Calculations on a surface O atom (bonded to Si, and to Hf of the adsorbate; 0.2 Å below the adsorbate-free surface's top heavy atom; one of 3 alike) beside the adsorbed product of the step O-H* + (O)2Hf(NEtMe)2* → (O)3Hf(NEtMe)* + HNEtMe (earlier: Hf(NEtMe)4 binds at O-H and loses NEtMe as HNEtMe, then the grafted group loses NEtMe as HNEtMe to another O-H) on amorphous SiO2 with 4.1 OH per nm² (coverage 0.69 per nm²) with r²SCAN ΔSCF on r²SCAN+rVV10 geometries (remark: its lab check passed, but had no case like this; one small patch, and a learned potential made the glass; the surface is metastable, as it has a lower form; the product may have lower forms) yield an O 1s core-electron binding energy (CEBE) from the adsorbate-free substrate's vacuum level on a scale anchored to one measured line of 536.95 eV, an O 1s binding energy shift relative to the substrate peak of -1.26 eV, a ΔBE_initial(O 1s) vs. substrate peak of -0.77 eV and a relaxation contribution to the O 1s chemical shift with respect to the substrate peak of -0.49 eV.